Simulation summary

low-density a-InGaZnO4 (ρ = 5.24 g/cm³), O atom (bonded to 1 In, 1 Ga and 1 Zn; to 1 In, 1 Ga and 2 Zn without the defect; 2.56 Å from the defect) at an O vacancy holding two H (charge +2; as one H on metal and a hydroxyl; the missing O was bonded to 2 Ga and 2 Zn; nearest metals Ga at 1.8 Å, Ga at 1.9 Å, Zn at 2.6 Å, Zn at 3.4 Å and Zn at 3.6 Å); DFT-r2SCAN (remark: not checked against measurements; a learned potential made the glass; includes a lasting rearrangement of the glass; without the cell's charged background, about 0.2 eV higher per unit of positive charge; with the core hole its sign may differ); O 1s binding energy shift in the initial-state approximation, relative to the O mean in the pristine film -0.39 eV; initial-state contribution to the O 1s binding energy shift, referenced to the same atom with no defect present -0.29 eV